{"compound": "tetragonal Al1 Fe2 Ga1 Rh2 Ti2", "space_group": "P-4m2, No. 115", "method": "DFT (r2SCAN)", "nearest neighbours (Rh–Al) [Å]": 2.56, "nearest neighbours (Ti–Fe) [Å]": 2.56, "nearest neighbours (Ti–Rh) [Å]": 2.56, "nearest neighbours (Fe–Ga) [Å]": 2.57}
{"compound": "Tutton salt Rb2Zn(SeO4)2·6H2O", "method": "DFT (r2SCAN)", "calculated band gap [eV]": 4.6}
{"compound": "KCuTiS3", "space_group": "P21/m", "method": "DFT (r2SCAN)", "mean Bader basin volume (K) [Å³]": 20.6, "mean Bader basin volume (Cu) [Å³]": 12.0, "mean Bader basin volume (Ti) [Å³]": 9.0, "mean Bader basin volume (S) [Å³]": 27.2}
{"compound": "Zr2Pd2Ag", "space_group": "P4/mbm", "method": "DFT (r2SCAN)", "field gradient Vzz (Zr) [×10²¹ V/m²]": -5.12, "field gradient's asymmetry (Zr)": 0.52, "quadrupole coupling size (Zr) [MHz]": 21.8, "highest NQR line (Zr) [MHz]": 6.24, "field gradient Vzz (Pd) [×10²¹ V/m²]": 9.45, "field gradient's asymmetry (Pd)": 0.28}
{"compound": "spinel MgSc2Se4", "space_group": "Fd-3m, No. 227", "method": "DFT (r2SCAN)", "bulk over shear modulus": 2.67, "longitudinal sound speed [km/s]": 4.80, "transverse sound speed [km/s]": 2.40, "mean sound speed [km/s]": 2.69, "Debye temperature [K]": 274, "minimum lattice thermal conductivity [W/(m K)]": 0.63}
{"compound": "monoclinic Ca1 F5 Fe1", "space_group": "C2/c, No. 15", "lab value": "Ca1 F5 Fe1 (P21/c): density = 3.22 g/cm³", "method": "r²SCAN+U", "energy above hull [meV/atom]": 17, "density [g/cm³]": 3.13}
{"compound": "orthorhombic P4 Ra3", "space_group": "Fdd2, No. 43", "method": "r²SCAN+rVV10", "energy above hull [meV/atom]": 0.0, "cohesive energy [eV/atom]": 3.78, "density [g/cm³]": 5.91, "formation energy with spin-orbit coupling [eV/atom]": -1.042}
{"compound": "Sr2GaAlS5", "space_group": "Cmc21", "method": "DFT (r2SCAN)", "electron mass (along a) [m_e]": 0.19, "electron mass (along c) [m_e]": 0.98, "electron mass (along b) [m_e]": 2.7}